Computed values

1. monoclinic Pd<sub>3</sub>AuCu<sub>2</sub>Sn<sub>8</sub> [#6]: r²SCAN (remark: doubtful: the k-mesh, or the interpolation on it, may be too coarse) lattice constant a 7.558 Å, lattice parameter b 4.309 Å